Relaxed structures from a DFT study of these cases:
- a 2-atom Pt cluster on bare RuAl(110)
- a single Pt adatom on bare RuAl(110)
- a 3-atom Pt cluster on bare RuAl(110)
- a 4-atom Pt cluster on bare RuAl(110)
- a 5-atom Pt cluster on bare RuAl(110)
- a 6-atom Pt cluster on bare RuAl(110)

They can include metastable forms and reference structures, such as a clean host or a free molecule. Learned potentials proposed many of the starting structures, and made any amorphous part.

A slab (Al32PtRu32), relaxed in PBEsol with the first 32 atoms held:
65
Lattice="11.9071 0 0 -5.9535 8.4196 0 0 0 24.8" pbc="T T F"
Al 1.488 0 2
Al 4.465 0 2
Al 7.442 0 2
Al 10.419 0 2
Ru 0 2.105 2
Ru 2.977 2.105 2
Ru 5.954 2.105 2
Ru 8.93 2.105 2
Al -1.488 4.21 2
Al 1.488 4.21 2
Al 4.465 4.21 2
Al 7.442 4.21 2
Ru -2.977 6.315 2
Ru 0 6.315 2
Ru 2.977 6.315 2
Ru 5.954 6.315 2
Ru 0 0 4.105
Ru 2.977 0 4.105
Ru 5.954 0 4.105
Ru 8.93 0 4.105
Al -1.488 2.105 4.105
Al 1.488 2.105 4.105
Al 4.465 2.105 4.105
Al 7.442 2.105 4.105
Ru -2.977 4.21 4.105
Ru 0 4.21 4.105
Ru 2.977 4.21 4.105
Ru 5.954 4.21 4.105
Al -4.465 6.315 4.105
Al -1.488 6.315 4.105
Al 1.488 6.315 4.105
Al 4.465 6.315 4.105
Al 1.485 0.001 6.174
Al 4.473 0.004 6.201
Al 7.435 0.004 6.202
Al 10.421 0.001 6.174
Ru 0 2.101 6.188
Ru 2.977 2.105 6.192
Ru 5.954 2.109 6.188
Ru 8.93 2.105 6.191
Al -1.481 4.206 6.202
Al 1.481 4.206 6.201
Al 4.469 4.209 6.174
Al 7.439 4.209 6.174
Ru -2.988 6.315 6.175
Ru 0 6.315 6.222
Ru 2.988 6.315 6.175
Ru 5.954 6.315 6.18
Ru 0 0.009 8.265
Ru 2.922 0.043 8.26
Ru 8.985 0.042 8.261
Al 4.504 2.055 8.286
Al 7.404 2.055 8.286
Al -1.45 2.155 8.286
Al 1.45 2.155 8.286
Ru 3.031 4.168 8.26
Ru 5.953 4.201 8.265
Ru 8.876 4.168 8.261
Ru 0.001 4.27 8.326
Al -1.648 6.315 8.285
Al 1.648 6.315 8.286
Al 4.484 6.315 8.28
Al 7.423 6.315 8.28
Ru 0 8.36 8.326
Pt 0 6.315 10.018

A slab (Al32PtRu32, net moment 0.6 μB), relaxed in r2SCAN+rVV10 with the first 32 atoms held:
65
Lattice="11.9071 0 0 -5.9535 8.4196 0 0 0 24.8" pbc="T T F"
Al 1.488 0 2
Al 4.465 0 2
Al 7.442 0 2
Al 10.419 0 2
Ru 0 2.105 2
Ru 2.977 2.105 2
Ru 5.954 2.105 2
Ru 8.93 2.105 2
Al -1.488 4.21 2
Al 1.488 4.21 2
Al 4.465 4.21 2
Al 7.442 4.21 2
Ru -2.977 6.315 2
Ru 0 6.315 2
Ru 2.977 6.315 2
Ru 5.954 6.315 2
Ru 0 0 4.105
Ru 2.977 0 4.105
Ru 5.954 0 4.105
Ru 8.93 0 4.105
Al -1.488 2.105 4.105
Al 1.488 2.105 4.105
Al 4.465 2.105 4.105
Al 7.442 2.105 4.105
Ru -2.977 4.21 4.105
Ru 0 4.21 4.105
Ru 2.977 4.21 4.105
Ru 5.954 4.21 4.105
Al -4.465 6.315 4.105
Al -1.488 6.315 4.105
Al 1.488 6.315 4.105
Al 4.465 6.315 4.105
Al 1.49 0.001 6.179
Al 4.471 0.006 6.202
Al 7.437 0.006 6.202
Al 10.417 0.001 6.179
Ru 0 2.096 6.194
Ru 2.977 2.105 6.194
Ru 5.954 2.114 6.194
Ru 8.93 2.105 6.194
Al -1.483 4.204 6.202
Al 1.483 4.204 6.202
Al 4.463 4.209 6.179
Al 7.444 4.21 6.179
Ru -2.986 6.315 6.184
Ru 0 6.315 6.231
Ru 2.986 6.315 6.184
Ru 5.954 6.315 6.191
Ru 0 0.003 8.286
Ru 2.929 0.04 8.294
Ru 8.978 0.04 8.294
Al -1.453 2.148 8.269
Al 1.453 2.148 8.269
Al 4.501 2.062 8.269
Al 7.406 2.062 8.269
Ru 3.024 4.17 8.294
Ru 5.954 4.207 8.286
Ru 8.883 4.17 8.294
Ru 0 4.26 8.344
Al -1.634 6.315 8.277
Al 1.635 6.315 8.277
Al 4.476 6.315 8.27
Al 7.431 6.315 8.27
Ru 0 8.37 8.344
Pt 0 6.315 10.032

A slab (Al32PtRu32), relaxed in RPBE with the first 32 atoms held:
65
Lattice="11.9071 0 0 -5.9535 8.4196 0 0 0 24.8" pbc="T T F"
Al 1.488 0 2
Al 4.465 0 2
Al 7.442 0 2
Al 10.419 0 2
Ru 0 2.105 2
Ru 2.977 2.105 2
Ru 5.954 2.105 2
Ru 8.93 2.105 2
Al -1.488 4.21 2
Al 1.488 4.21 2
Al 4.465 4.21 2
Al 7.442 4.21 2
Ru -2.977 6.315 2
Ru 0 6.315 2
Ru 2.977 6.315 2
Ru 5.954 6.315 2
Ru 0 0 4.105
Ru 2.977 0 4.105
Ru 5.954 0 4.105
Ru 8.93 0 4.105
Al -1.488 2.105 4.105
Al 1.488 2.105 4.105
Al 4.465 2.105 4.105
Al 7.442 2.105 4.105
Ru -2.977 4.21 4.105
Ru 0 4.21 4.105
Ru 2.977 4.21 4.105
Ru 5.954 4.21 4.105
Al -4.465 6.315 4.105
Al -1.488 6.315 4.105
Al 1.488 6.315 4.105
Al 4.465 6.315 4.105
Ru 0 2.098 6.238
Ru 2.977 2.105 6.24
Ru 5.954 2.112 6.237
Ru 8.93 2.105 6.24
Al 4.465 4.211 6.233
Al 7.442 4.211 6.233
Ru -2.98 6.315 6.234
Ru 2.98 6.315 6.233
Ru 5.954 6.315 6.235
Al -4.465 8.419 6.233
Al 4.465 8.419 6.233
Al 4.475 0.006 6.258
Al 7.432 0.006 6.258
Al -1.478 4.204 6.258
Al 1.478 4.204 6.258
Ru 0 6.315 6.278
Ru 0 0.001 8.385
Ru 2.934 0.041 8.379
Ru 8.973 0.041 8.38
Al -1.451 2.144 8.378
Al 1.451 2.144 8.378
Al 4.503 2.066 8.378
Al 7.404 2.066 8.378
Ru 3.019 4.169 8.379
Ru 5.954 4.209 8.385
Ru 8.888 4.169 8.38
Al -1.621 6.315 8.398
Al 1.621 6.315 8.396
Al 4.476 6.315 8.381
Al 7.431 6.315 8.381
Ru 0 4.254 8.45
Ru 0 8.375 8.451
Pt 0.001 6.316 10.219

A slab (Al32Pt2Ru32), relaxed in PBEsol with the first 32 atoms held:
66
Lattice="11.9071 0 0 -5.9535 8.4196 0 0 0 24.8" pbc="T T F"
Al 1.488 0 2
Al 4.465 0 2
Al 7.442 0 2
Al 10.419 0 2
Ru 0 2.105 2
Ru 2.977 2.105 2
Ru 5.954 2.105 2
Ru 8.93 2.105 2
Al -1.488 4.21 2
Al 1.488 4.21 2
Al 4.465 4.21 2
Al 7.442 4.21 2
Ru -2.977 6.315 2
Ru 0 6.315 2
Ru 2.977 6.315 2
Ru 5.954 6.315 2
Ru 0 0 4.105
Ru 2.977 0 4.105
Ru 5.954 0 4.105
Ru 8.93 0 4.105
Al -1.488 2.105 4.105
Al 1.488 2.105 4.105
Al 4.465 2.105 4.105
Al 7.442 2.105 4.105
Ru -2.977 4.21 4.105
Ru 0 4.21 4.105
Ru 2.977 4.21 4.105
Ru 5.954 4.21 4.105
Al -4.465 6.315 4.105
Al -1.488 6.315 4.105
Al 1.488 6.315 4.105
Al 4.465 6.315 4.105
Al 1.488 0.011 6.225
Al 4.458 0.011 6.193
Al 10.426 0.011 6.193
Ru 0.003 2.114 6.201
Ru 2.974 2.113 6.201
Ru 5.956 2.097 6.201
Ru 8.928 2.097 6.201
Al -1.496 4.2 6.192
Al 1.489 4.215 6.154
Al 4.472 4.2 6.192
Al 7.442 4.199 6.226
Ru -2.945 6.315 6.179
Ru 0.002 6.315 6.181
Ru 2.975 6.315 6.181
Ru 5.922 6.315 6.179
Al 1.488 8.415 6.154
Al -4.465 6.314 8.117
Ru 6.014 0.048 8.253
Ru 8.87 0.048 8.252
Al 1.489 1.99 8.287
Al 4.466 2.104 8.286
Al 10.418 2.103 8.286
Al 7.442 2.222 8.287
Ru -2.904 4.241 8.329
Ru 0.058 4.161 8.253
Ru 2.919 4.162 8.253
Ru 5.881 4.241 8.328
Al -1.34 6.316 8.322
Al 1.488 6.313 8.265
Al 4.316 6.316 8.322
Ru -2.906 8.389 8.328
Ru 5.883 8.389 8.329
Pt -3.058 6.316 10.04
Pt 6.035 6.313 10.04

A slab (Al32Pt2Ru32), relaxed in PBEsol with the first 32 atoms held:
66
Lattice="11.9071 0 0 -5.9535 8.4196 0 0 0 24.8" pbc="T T F"
Al 1.488 0 2
Al 4.465 0 2
Al 7.442 0 2
Al 10.419 0 2
Ru 0 2.105 2
Ru 2.977 2.105 2
Ru 5.954 2.105 2
Ru 8.93 2.105 2
Al -1.488 4.21 2
Al 1.488 4.21 2
Al 4.465 4.21 2
Al 7.442 4.21 2
Ru -2.977 6.315 2
Ru 0 6.315 2
Ru 2.977 6.315 2
Ru 5.954 6.315 2
Ru 0 0 4.105
Ru 2.977 0 4.105
Ru 5.954 0 4.105
Ru 8.93 0 4.105
Al -1.488 2.105 4.105
Al 1.488 2.105 4.105
Al 4.465 2.105 4.105
Al 7.442 2.105 4.105
Ru -2.977 4.21 4.105
Ru 0 4.21 4.105
Ru 2.977 4.21 4.105
Ru 5.954 4.21 4.105
Al -4.465 6.315 4.105
Al -1.488 6.315 4.105
Al 1.488 6.315 4.105
Al 4.465 6.315 4.105
Al -1.506 4.211 6.134
Al 1.506 0 6.195
Ru -0.012 2.116 6.181
Ru 2.981 2.117 6.223
Ru 5.965 2.1 6.184
Ru 8.926 2.098 6.181
Al 1.491 4.215 6.207
Al 4.482 4.218 6.155
Al 7.446 4.21 6.186
Ru -2.979 6.313 6.19
Ru 0.003 6.302 6.229
Ru 2.965 6.312 6.214
Ru 5.962 6.323 6.189
Al -1.499 8.416 6.211
Al 1.486 8.415 6.17
Al 4.462 8.415 6.176
Ru -2.908 4.214 8.249
Ru 5.958 4.243 8.247
Ru 8.913 0.025 8.256
Ru 2.951 0.052 8.347
Al 1.329 2.089 8.27
Al 4.575 2.081 8.305
Al 10.413 2.061 8.278
Al 7.457 2.162 8.3
Ru -0.12 4.227 8.314
Ru 3.055 4.173 8.309
Al -4.421 6.3 8.305
Al 4.438 6.312 8.284
Al -1.523 6.406 8.291
Ru 0.065 8.418 8.265
Ru 5.94 8.358 8.253
Al 1.529 6.308 8.384
Pt 2.884 2.229 10.041
Pt 1.448 4.559 10.228

A slab (Al32Pt2Ru32), relaxed in PBEsol with the first 32 atoms held:
66
Lattice="11.9071 0 0 -5.9535 8.4196 0 0 0 24.8" pbc="T T F"
Al 1.488 0 2
Al 4.465 0 2
Al 7.442 0 2
Al 10.419 0 2
Ru 0 2.105 2
Ru 2.977 2.105 2
Ru 5.954 2.105 2
Ru 8.93 2.105 2
Al -1.488 4.21 2
Al 1.488 4.21 2
Al 4.465 4.21 2
Al 7.442 4.21 2
Ru -2.977 6.315 2
Ru 0 6.315 2
Ru 2.977 6.315 2
Ru 5.954 6.315 2
Ru 0 0 4.105
Ru 2.977 0 4.105
Ru 5.954 0 4.105
Ru 8.93 0 4.105
Al -1.488 2.105 4.105
Al 1.488 2.105 4.105
Al 4.465 2.105 4.105
Al 7.442 2.105 4.105
Ru -2.977 4.21 4.105
Ru 0 4.21 4.105
Ru 2.977 4.21 4.105
Ru 5.954 4.21 4.105
Al -4.465 6.315 4.105
Al -1.488 6.315 4.105
Al 1.488 6.315 4.105
Al 4.465 6.315 4.105
Al 4.419 0 6.135
Al 10.465 0 6.135
Al 1.488 0 6.195
Al 7.442 0 6.182
Ru 0.007 2.115 6.184
Ru 2.969 2.115 6.184
Ru 5.956 2.083 6.224
Ru 8.928 2.083 6.224
Al -1.488 4.21 6.184
Al 1.489 4.223 6.174
Al 4.465 4.21 6.184
Al 7.442 4.197 6.174
Ru -2.984 6.304 6.184
Ru 0.002 6.337 6.224
Ru 2.975 6.337 6.224
Ru 5.961 6.304 6.184
Ru 2.998 0 8.261
Ru 5.858 0 8.256
Ru 9.026 0 8.256
Ru 11.886 -0.001 8.261
Al -1.468 2.142 8.305
Al 1.488 2.081 8.306
Al 4.444 2.142 8.305
Ru 0.022 4.211 8.258
Ru 2.955 4.211 8.258
Ru 5.976 4.208 8.258
Ru 8.908 4.208 8.258
Al -4.465 6.338 8.306
Al -1.509 6.278 8.305
Al 4.486 6.277 8.305
Al 7.442 2.099 8.409
Al 1.488 6.319 8.409
Pt 1.489 8.415 10.128
Pt 1.489 8.401 12.452

A slab (Al32Pt2Ru32, net moment 0.5 μB), relaxed in r2SCAN+rVV10 with the first 32 atoms held:
66
Lattice="11.9071 0 0 -5.9535 8.4196 0 0 0 24.8" pbc="T T F"
Al 1.488 0 2
Al 4.465 0 2
Al 7.442 0 2
Al 10.419 0 2
Ru 0 2.105 2
Ru 2.977 2.105 2
Ru 5.954 2.105 2
Ru 8.93 2.105 2
Al -1.488 4.21 2
Al 1.488 4.21 2
Al 4.465 4.21 2
Al 7.442 4.21 2
Ru -2.977 6.315 2
Ru 0 6.315 2
Ru 2.977 6.315 2
Ru 5.954 6.315 2
Ru 0 0 4.105
Ru 2.977 0 4.105
Ru 5.954 0 4.105
Ru 8.93 0 4.105
Al -1.488 2.105 4.105
Al 1.488 2.105 4.105
Al 4.465 2.105 4.105
Al 7.442 2.105 4.105
Ru -2.977 4.21 4.105
Ru 0 4.21 4.105
Ru 2.977 4.21 4.105
Ru 5.954 4.21 4.105
Al -4.465 6.315 4.105
Al -1.488 6.315 4.105
Al 1.488 6.315 4.105
Al 4.465 6.315 4.105
Al -1.509 4.209 6.137
Ru -0.009 2.116 6.185
Ru 2.98 2.115 6.23
Ru 5.964 2.099 6.188
Ru 8.926 2.094 6.185
Al 1.494 4.215 6.206
Al 4.483 4.219 6.158
Al 7.446 4.208 6.196
Ru -2.978 6.312 6.191
Ru 0.003 6.299 6.232
Ru 2.965 6.317 6.215
Ru 5.962 6.323 6.188
Al -4.45 8.418 6.199
Al -1.497 8.415 6.214
Al 1.482 8.415 6.176
Al 4.466 8.415 6.182
Ru 6.016 0.003 8.301
Ru 8.91 0.03 8.286
Al 1.335 2.089 8.259
Al 4.565 2.085 8.292
Al 10.418 2.058 8.259
Al 7.454 2.171 8.285
Ru -2.899 4.211 8.28
Ru -0.116 4.228 8.337
Ru 3.051 4.182 8.328
Ru 5.951 4.244 8.274
Al -4.421 6.289 8.286
Al 4.439 6.316 8.262
Al -1.522 6.406 8.271
Ru 5.946 8.356 8.284
Ru 2.948 0.043 8.374
Al 1.53 6.31 8.364
Pt 2.879 2.222 10.047
Pt 1.448 4.589 10.253

A slab (Al32Pt2Ru32), relaxed in RPBE with the first 32 atoms held:
66
Lattice="11.9071 0 0 -5.9535 8.4196 0 0 0 24.8" pbc="T T F"
Al 1.488 0 2
Al 4.465 0 2
Al 7.442 0 2
Al 10.419 0 2
Ru 0 2.105 2
Ru 2.977 2.105 2
Ru 5.954 2.105 2
Ru 8.93 2.105 2
Al -1.488 4.21 2
Al 1.488 4.21 2
Al 4.465 4.21 2
Al 7.442 4.21 2
Ru -2.977 6.315 2
Ru 0 6.315 2
Ru 2.977 6.315 2
Ru 5.954 6.315 2
Ru 0 0 4.105
Ru 2.977 0 4.105
Ru 5.954 0 4.105
Ru 8.93 0 4.105
Al -1.488 2.105 4.105
Al 1.488 2.105 4.105
Al 4.465 2.105 4.105
Al 7.442 2.105 4.105
Ru -2.977 4.21 4.105
Ru 0 4.21 4.105
Ru 2.977 4.21 4.105
Ru 5.954 4.21 4.105
Al -4.465 6.315 4.105
Al -1.488 6.315 4.105
Al 1.488 6.315 4.105
Al 4.465 6.315 4.105
Ru -0.004 2.114 6.236
Ru 5.96 2.102 6.236
Ru 8.927 2.098 6.233
Al -1.5 4.208 6.194
Al 4.472 4.218 6.219
Al 7.444 4.208 6.243
Ru -2.978 6.31 6.237
Ru 5.96 6.321 6.235
Al -4.448 8.417 6.25
Al 1.483 8.417 6.229
Al 4.464 8.417 6.233
Ru 2.98 2.113 6.276
Al 1.495 4.213 6.268
Ru 0.004 6.303 6.274
Ru 2.964 6.314 6.263
Al -1.499 8.415 6.266
Ru 6.009 0.005 8.386
Ru 8.914 0.033 8.376
Al 1.352 2.095 8.38
Al 4.552 2.089 8.408
Al 10.423 2.062 8.371
Al 7.454 2.166 8.399
Ru -2.904 4.21 8.367
Ru -0.099 4.23 8.447
Ru 5.953 4.243 8.364
Al -4.421 6.29 8.398
Al 4.435 6.318 8.374
Al -1.518 6.4 8.378
Ru 5.95 8.358 8.371
Ru 2.949 0.036 8.465
Ru 3.03 4.19 8.45
Al 1.524 6.318 8.479
Pt 2.889 2.215 10.23
Pt 1.441 4.643 10.437

A slab (Al32Pt2Ru32, net moment 0.1 μB), relaxed in r2SCAN+rVV10 with the first 32 atoms held:
66
Lattice="11.9071 0 0 -5.9535 8.4196 0 0 0 24.8" pbc="T T F"
Al 1.488 0 2
Al 4.465 0 2
Al 7.442 0 2
Al 10.419 0 2
Ru 0 2.105 2
Ru 2.977 2.105 2
Ru 5.954 2.105 2
Ru 8.93 2.105 2
Al -1.488 4.21 2
Al 1.488 4.21 2
Al 4.465 4.21 2
Al 7.442 4.21 2
Ru -2.977 6.315 2
Ru 0 6.315 2
Ru 2.977 6.315 2
Ru 5.954 6.315 2
Ru 0 0 4.105
Ru 2.977 0 4.105
Ru 5.954 0 4.105
Ru 8.93 0 4.105
Al -1.488 2.105 4.105
Al 1.488 2.105 4.105
Al 4.465 2.105 4.105
Al 7.442 2.105 4.105
Ru -2.977 4.21 4.105
Ru 0 4.21 4.105
Ru 2.977 4.21 4.105
Ru 5.954 4.21 4.105
Al -4.465 6.315 4.105
Al -1.488 6.315 4.105
Al 1.488 6.315 4.105
Al 4.465 6.315 4.105
Al 4.418 0 6.137
Al 10.466 0 6.137
Al 1.488 0 6.205
Al 7.442 0 6.182
Ru 0.006 2.117 6.188
Ru 2.971 2.116 6.188
Ru 5.959 2.086 6.226
Ru 8.925 2.086 6.226
Al -1.488 4.21 6.189
Al 1.488 4.22 6.182
Al 4.465 4.21 6.189
Al 7.442 4.2 6.182
Ru -2.983 6.303 6.188
Ru 0.005 6.334 6.226
Ru 2.972 6.334 6.226
Ru 5.96 6.303 6.188
Ru 3.003 0 8.29
Ru 5.864 0.001 8.276
Ru 9.02 0 8.276
Ru 11.881 0 8.29
Al -1.47 2.138 8.285
Al 1.488 2.073 8.291
Al 4.447 2.138 8.285
Ru 0.019 4.204 8.288
Ru 2.958 4.204 8.288
Ru 5.973 4.215 8.288
Ru 8.911 4.215 8.288
Al -4.465 6.347 8.291
Al -1.507 6.281 8.285
Al 4.484 6.281 8.285
Al 7.442 2.098 8.383
Al 1.489 6.32 8.383
Pt 1.489 8.413 10.149
Pt 1.492 8.397 12.478

A slab (Al32Pt2Ru32, net moment 0.7 μB), relaxed in RPBE with the first 32 atoms held:
66
Lattice="11.9071 0 0 -5.9535 8.4196 0 0 0 24.8" pbc="T T F"
Al 1.488 0 2
Al 4.465 0 2
Al 7.442 0 2
Al 10.419 0 2
Ru 0 2.105 2
Ru 2.977 2.105 2
Ru 5.954 2.105 2
Ru 8.93 2.105 2
Al -1.488 4.21 2
Al 1.488 4.21 2
Al 4.465 4.21 2
Al 7.442 4.21 2
Ru -2.977 6.315 2
Ru 0 6.315 2
Ru 2.977 6.315 2
Ru 5.954 6.315 2
Ru 0 0 4.105
Ru 2.977 0 4.105
Ru 5.954 0 4.105
Ru 8.93 0 4.105
Al -1.488 2.105 4.105
Al 1.488 2.105 4.105
Al 4.465 2.105 4.105
Al 7.442 2.105 4.105
Ru -2.977 4.21 4.105
Ru 0 4.21 4.105
Ru 2.977 4.21 4.105
Ru 5.954 4.21 4.105
Al -4.465 6.315 4.105
Al -1.488 6.315 4.105
Al 1.488 6.315 4.105
Al 4.465 6.315 4.105
Al 1.488 0 6.25
Al 4.43 0 6.198
Al 7.442 0 6.245
Al 10.454 0 6.198
Ru 0.006 2.113 6.235
Ru 2.971 2.113 6.235
Al -1.488 4.21 6.238
Al 1.489 4.219 6.234
Al 4.465 4.21 6.238
Al 7.442 4.201 6.234
Ru -2.982 6.307 6.235
Ru 5.959 6.307 6.235
Ru 5.959 2.088 6.272
Ru 8.925 2.088 6.272
Ru 0.005 6.332 6.274
Ru 2.972 6.332 6.274
Ru 2.99 0 8.378
Ru 5.879 0 8.388
Ru 9.005 0 8.388
Ru 11.894 0 8.378
Al -1.472 2.13 8.4
Al 1.488 2.088 8.405
Al 4.449 2.13 8.4
Ru 0.014 4.21 8.377
Ru 2.963 4.21 8.377
Ru 5.969 4.208 8.377
Ru 8.915 4.208 8.377
Al -4.465 6.331 8.405
Al -1.506 6.289 8.4
Al 4.482 6.289 8.4
Al 7.442 2.095 8.516
Al 1.488 6.321 8.519
Pt 1.488 8.402 10.335
Pt 1.489 8.385 12.706

A slab (Al32Pt3Ru32), relaxed in PBEsol with the first 32 atoms held:
67
Lattice="11.9071 0 0 -5.9535 8.4196 0 0 0 24.8" pbc="T T F"
Al 1.488 0 2
Al 4.465 0 2
Al 7.442 0 2
Al 10.419 0 2
Ru 0 2.105 2
Ru 2.977 2.105 2
Ru 5.954 2.105 2
Ru 8.93 2.105 2
Al -1.488 4.21 2
Al 1.488 4.21 2
Al 4.465 4.21 2
Al 7.442 4.21 2
Ru -2.977 6.315 2
Ru 0 6.315 2
Ru 2.977 6.315 2
Ru 5.954 6.315 2
Ru 0 0 4.105
Ru 2.977 0 4.105
Ru 5.954 0 4.105
Ru 8.93 0 4.105
Al -1.488 2.105 4.105
Al 1.488 2.105 4.105
Al 4.465 2.105 4.105
Al 7.442 2.105 4.105
Ru -2.977 4.21 4.105
Ru 0 4.21 4.105
Ru 2.977 4.21 4.105
Ru 5.954 4.21 4.105
Al -4.465 6.315 4.105
Al -1.488 6.315 4.105
Al 1.488 6.315 4.105
Al 4.465 6.315 4.105
Al -1.456 4.208 6.119
Al 4.433 4.212 6.118
Al 4.465 0 6.184
Al 7.441 0.015 6.156
Al 10.419 0 6.236
Ru 0.024 2.093 6.181
Ru 2.972 2.099 6.184
Ru 5.94 2.131 6.212
Al 1.488 4.21 6.179
Al 7.442 4.21 6.238
Ru -2.963 6.29 6.213
Ru 0.005 6.321 6.184
Ru 2.953 6.326 6.181
Al -4.464 8.405 6.156
Ru 8.932 2.123 6.255
Ru 5.952 6.297 6.255
Ru -0.034 4.224 8.245
Ru 3.011 4.196 8.245
Ru 2.925 0.017 8.252
Ru 8.753 0.078 8.338
Al -1.296 1.939 8.275
Al 4.445 2.017 8.305
Al 1.493 2.166 8.303
Al 7.247 2.244 8.338
Ru -2.675 4.131 8.336
Ru 5.652 4.289 8.335
Al -4.27 6.176 8.338
Al 1.484 6.254 8.303
Al -1.468 6.403 8.306
Al 4.273 6.481 8.275
Ru -5.776 8.341 8.338
Ru 0.051 8.403 8.252
Pt 8.976 2.105 10.037
Pt 5.908 6.315 10.037
Pt 7.442 4.21 10.169

A slab (Al32Pt3Ru32), relaxed in PBEsol with the first 32 atoms held:
67
Lattice="11.9071 0 0 -5.9535 8.4196 0 0 0 24.8" pbc="T T F"
Al 1.488 0 2
Al 4.465 0 2
Al 7.442 0 2
Al 10.419 0 2
Ru 0 2.105 2
Ru 2.977 2.105 2
Ru 5.954 2.105 2
Ru 8.93 2.105 2
Al -1.488 4.21 2
Al 1.488 4.21 2
Al 4.465 4.21 2
Al 7.442 4.21 2
Ru -2.977 6.315 2
Ru 0 6.315 2
Ru 2.977 6.315 2
Ru 5.954 6.315 2
Ru 0 0 4.105
Ru 2.977 0 4.105
Ru 5.954 0 4.105
Ru 8.93 0 4.105
Al -1.488 2.105 4.105
Al 1.488 2.105 4.105
Al 4.465 2.105 4.105
Al 7.442 2.105 4.105
Ru -2.977 4.21 4.105
Ru 0 4.21 4.105
Ru 2.977 4.21 4.105
Ru 5.954 4.21 4.105
Al -4.465 6.315 4.105
Al -1.488 6.315 4.105
Al 1.488 6.315 4.105
Al 4.465 6.315 4.105
Al 1.457 4.21 6.119
Al 7.474 4.209 6.117
Al 1.488 0 6.235
Al 4.463 0.014 6.153
Al 7.442 0 6.185
Ru -0.023 2.095 6.181
Ru 5.965 2.128 6.211
Ru 8.936 2.097 6.185
Al -1.488 4.21 6.183
Al 4.465 4.21 6.237
Ru -2.954 6.325 6.182
Ru -0.005 6.323 6.185
Ru 2.965 6.292 6.21
Al 4.468 8.404 6.154
Ru 2.975 2.124 6.256
Ru 5.956 6.295 6.256
Ru 0.043 4.225 8.247
Ru 8.886 4.196 8.247
Ru 8.988 0.022 8.25
Ru 3.16 0.078 8.336
Al 1.298 1.936 8.272
Al 7.457 2.009 8.302
Al -1.492 2.18 8.304
Al 4.659 2.246 8.336
Ru 2.682 4.134 8.336
Ru 6.253 4.287 8.334
Al -1.487 6.241 8.304
Al 4.272 6.176 8.332
Al 1.473 6.409 8.302
Al -4.276 6.489 8.275
Ru 5.771 8.344 8.338
Ru -0.058 8.397 8.25
Pt 2.929 2.107 10.034
Pt 5.996 6.306 10.034
Pt 4.468 4.202 10.175

A slab (Al32Pt3Ru32), relaxed in PBEsol with the first 32 atoms held:
67
Lattice="11.9071 0 0 -5.9535 8.4196 0 0 0 24.8" pbc="T T F"
Al 1.488 0 2
Al 4.465 0 2
Al 7.442 0 2
Al 10.419 0 2
Ru 0 2.105 2
Ru 2.977 2.105 2
Ru 5.954 2.105 2
Ru 8.93 2.105 2
Al -1.488 4.21 2
Al 1.488 4.21 2
Al 4.465 4.21 2
Al 7.442 4.21 2
Ru -2.977 6.315 2
Ru 0 6.315 2
Ru 2.977 6.315 2
Ru 5.954 6.315 2
Ru 0 0 4.105
Ru 2.977 0 4.105
Ru 5.954 0 4.105
Ru 8.93 0 4.105
Al -1.488 2.105 4.105
Al 1.488 2.105 4.105
Al 4.465 2.105 4.105
Al 7.442 2.105 4.105
Ru -2.977 4.21 4.105
Ru 0 4.21 4.105
Ru 2.977 4.21 4.105
Ru 5.954 4.21 4.105
Al -4.465 6.315 4.105
Al -1.488 6.315 4.105
Al 1.488 6.315 4.105
Al 4.465 6.315 4.105
Al 10.419 0.011 6.192
Ru 0.007 2.105 6.233
Ru 2.99 2.105 6.18
Ru 5.941 2.105 6.18
Ru 8.924 2.105 6.233
Al -1.488 4.199 6.193
Al 1.518 4.217 6.151
Al 4.465 4.216 6.187
Al 7.413 4.217 6.151
Ru -2.963 6.295 6.205
Ru -0.014 6.295 6.206
Ru 2.99 6.335 6.206
Ru 5.94 6.335 6.206
Al -4.435 8.413 6.15
Al -1.488 8.414 6.188
Al 1.459 8.413 6.15
Ru 2.968 0.004 8.258
Ru 5.962 0.004 8.258
Al 1.515 2.106 8.284
Al 4.465 2.104 8.315
Al 7.416 2.105 8.284
Al 10.419 2.102 8.327
Ru 2.969 4.205 8.258
Ru 5.961 4.205 8.258
Ru 0.052 4.261 8.294
Ru 8.879 4.261 8.295
Al -4.464 6.313 8.291
Al 1.488 6.313 8.291
Ru -5.899 8.367 8.294
Ru 2.923 8.368 8.293
Al -1.489 6.341 8.387
Al 4.465 6.29 8.389
Pt 10.419 0.451 10.169
Pt -1.489 3.748 10.17
Pt 10.419 2.099 11.979
